First-principles data

DFT (r2SCAN) run on Gd3Ir intermetallic (Pnma, No. 62), (010) face, Gd-terminated, with GdIr beneath finished: out-of-plane displacement of outer gadolinium atoms (positive away from the slab centre) = -0.14 angstrom
DFT (r2SCAN) run on SrLa2Ta2N6 (strontium lanthanum tantalum nitride) (I4/mmm, No. 139), (001) face, terminated by a half layer of Sr, with 2 N beneath (remark: The ionisation energy lies outside the usual range, so it may be wrong) finished: out-of-plane displacement of outer strontium atoms (positive away from the slab centre) = -0.30 angstrom
r²SCAN+rVV10 run on Tb6FeSb2 (terbium iron antimonide) (P-62m, No. 189), (10-10) face, Tb-terminated, with Sb beneath finished: out-of-plane displacement of outer terbium atoms (positive away from the slab centre) = -0.19 angstrom
DFT (r2SCAN) run on lautite (CuAsS), (001) face, S-terminated, with As beneath finished: out-of-plane displacement of outer sulfur atoms (positive away from the slab centre) = -0.18 angstrom
DFT (r2SCAN) run on ZnTi3N2 (zinc titanium nitride) (P63/mmc, No. 194), (10-10) face, terminated by 0.5 Zn (out of ZnTi), with Ti (out of TiN), N (out of TiN), Zn0.5Ti (out of ZnTi) and TiN beneath finished: out-of-plane displacement of outer zinc atoms (positive away from the slab centre) = -1.22 angstrom
r²SCAN+rVV10 run on In2Sn2S3 (indium tin sulfide) (C2/c, No. 15), (221) face, terminated by a half layer of In4Sn4S2, with S beneath finished: out-of-plane displacement of outer indium atoms (positive away from the slab centre) = -0.15 angstrom, out-of-plane displacement of outer tin atoms (positive away from the slab centre) = 0.00 angstrom, out-of-plane displacement of outer sulfur atoms (positive away from the slab centre) = -0.15 angstrom
DFT (r2SCAN) run on YMgAg intermetallic (P-62m, No. 189), (10-10) face, Y-terminated, with Ag beneath finished: out-of-plane displacement of outer yttrium atoms (positive away from the slab centre) = -0.21 angstrom
DFT (r2SCAN) run on V5Ge3 (vanadium germanide) (I4/mcm, No. 140), (101) face, V-terminated, with Ge beneath finished: out-of-plane displacement of outer vanadium atoms (positive away from the slab centre) = -0.29 angstrom
DFT (r2SCAN) run on Rh2Sn intermetallic (Pnma, No. 62), (001) face, Rh-terminated, with Sn beneath finished: out-of-plane displacement of outer rhodium atoms (positive away from the slab centre) = -0.18 angstrom
DFT (r2SCAN) run on CaGaSn intermetallic (P63/mmc, No. 194), (0001) face, terminated by a half layer of Ca, with Sn beneath finished: out-of-plane displacement of outer calcium atoms (positive away from the slab centre) = -0.51 angstrom
DFT (r2SCAN) run on Nb5Te4 (niobium telluride) (I4/m, No. 87), (310) face, Te-terminated, with Nb, Te and Nb beneath finished: out-of-plane displacement of outer tellurium atoms (positive away from the slab centre) = 0.40 angstrom
r²SCAN+rVV10 run on K3NbS4 (potassium niobium sulfide) (Pnma, No. 62), (001) face, KS-terminated, with 2 S, Nb and 2 K beneath finished: out-of-plane displacement of outer potassium atoms (positive away from the slab centre) = 0.27 angstrom, out-of-plane displacement of outer sulfur atoms (positive away from the slab centre) = -0.18 angstrom
DFT (r2SCAN) run on (100) NaCl-type mercury(II) selenide surface, HgSe-terminated, with HgSe beneath finished: out-of-plane displacement of outer selenium atoms (positive away from the slab centre) = 0.06 angstrom, out-of-plane displacement of outer mercury atoms (positive away from the slab centre) = -0.05 angstrom
DFT (r2SCAN) run on La3IrO7 (lanthanum iridium oxide) (Cmcm, No. 63), (101) face, terminated by a half layer of O, with O and O beneath finished: out-of-plane displacement of outer oxygen atoms (positive away from the slab centre) = -0.20 angstrom
r²SCAN+rVV10 run on Cs2Li3I5 (cesium lithium iodide) (C2/m, No. 12), (31-1) face, Li-terminated, with Cs beneath finished: out-of-plane displacement of outer lithium atoms (positive away from the slab centre) = -0.46 angstrom
r²SCAN+U run on BaMgMnF7 (P21/c), (010) surface, ending in F over F (out of 3 F), 2 F (out of 3 F) and Mg finished: out-of-plane displacement of outer fluorine atoms (positive away from the slab centre) = -1.41 angstrom
DFT (r2SCAN) run on ZrCoP (zirconium cobalt phosphide) (Pnma, No. 62), (001) face, Co-terminated, with P beneath finished: out-of-plane displacement of outer cobalt atoms (positive away from the slab centre) = -0.34 angstrom
DFT (r2SCAN) run on Sc2S3 (Fddd), (103) surface, ending in Sc2S3 over Sc2S3 finished: out-of-plane displacement of outer scandium atoms (positive away from the slab centre) = -0.15 angstrom
DFT (r2SCAN) run on Tb2Cu2In intermetallic (P4/mbm, No. 127), (201) face, Cu-terminated, with Tb beneath finished: out-of-plane displacement of outer copper atoms (positive away from the slab centre) = -0.23 angstrom
r²SCAN+rVV10 run on (001) Ga4Sb3As surface (I-42m, No. 121), terminated by a half layer of Sb, with 2 Ga beneath finished: out-of-plane displacement of outer antimony atoms (positive away from the slab centre) = 0.11 angstrom
r²SCAN+rVV10 run on (001) C12H16AgClN4O6 surface (P-421c, No. 114), terminated by 2 H, with 2 H (out of H2O2), 2 C (out of C2N2), 2 H, C2O (out of C4O), a half layer of H, 2 C (out of C4O), 2 N (out of C2N2), 2 O (out of H2O2) and AgCl beneath finished: out-of-plane displacement of outer hydrogen atoms (positive away from the slab centre) = -0.27 angstrom
DFT (r2SCAN) run on Ti6O (titanium oxide) (P-31m, No. 162), (10-10) face, terminated by 2 Ti, with Ti2O beneath finished: out-of-plane displacement of outer titanium atoms (positive away from the slab centre) = -0.12 angstrom
DFT (r2SCAN) run on (011) calcium diazide surface (Fddd, No. 70), N-terminated, with N, N and Ca beneath finished: out-of-plane displacement of outer nitrogen atoms (positive away from the slab centre) = -0.10 angstrom
r²SCAN+rVV10 run on (101) AuPS4 surface (P-1, No. 2), S-terminated, with 2 S beneath finished: out-of-plane displacement of outer sulfur atoms (positive away from the slab centre) = -0.04 angstrom
DFT (r2SCAN) run on (20-1) Er2Fe2Si2C surface (C2/m, No. 12), ErSi-terminated, with Fe beneath finished: out-of-plane displacement of outer silicon atoms (positive away from the slab centre) = -0.02 angstrom, out-of-plane displacement of outer erbium atoms (positive away from the slab centre) = -0.07 angstrom
r²SCAN+U run on InWO4 (indium tungsten oxide) (P21/c, No. 14), (001) face, O-terminated, with O and InW beneath finished: out-of-plane displacement of outer oxygen atoms (positive away from the slab centre) = -0.06 angstrom
DFT (r2SCAN) run on SrHg3 (P63/mmc), (0001) surface, ending in SrHg3 over SrHg3 finished: out-of-plane displacement of outer strontium atoms (positive away from the slab centre) = -0.06 angstrom, out-of-plane displacement of outer mercury atoms (positive away from the slab centre) = 0.19 angstrom
DFT (r2SCAN) run on TlYbS2 (thallium ytterbium sulfide) (R-3m, No. 166), (10-14) face, S-terminated, with TlYb beneath finished: out-of-plane displacement of outer sulfur atoms (positive away from the slab centre) = -0.06 angstrom
DFT (r2SCAN) run on BaHo2PdO5 (P4/mbm), (100) surface, ending in Ho over 2 O finished: out-of-plane displacement of outer holmium atoms (positive away from the slab centre) = -0.29 angstrom
DFT (r2SCAN) run on Ti2MoC2 (titanium molybdenum carbide) (C2/m, No. 12), (101) face, Ti2MoC2-terminated, with Ti2MoC2 beneath finished: out-of-plane displacement of outer molybdenum atoms (positive away from the slab centre) = -0.16 angstrom, out-of-plane displacement of outer carbon atoms (positive away from the slab centre) = 0.12 angstrom
DFT (r2SCAN) run on (110) Heusler Ni2TaAl surface, Ni2TaAl-terminated, with Ni2TaAl beneath finished: out-of-plane displacement of outer nickel atoms (positive away from the slab centre) = -0.15 angstrom, out-of-plane displacement of outer tantalum atoms (positive away from the slab centre) = 0.03 angstrom, out-of-plane displacement of outer aluminum atoms (positive away from the slab centre) = 0.01 angstrom
DFT (r2SCAN) run on AgV3O8 (silver vanadium oxide) (P21/m, No. 11), (100) face, O-terminated, with V beneath finished: out-of-plane displacement of outer oxygen atoms (positive away from the slab centre) = 0.91 angstrom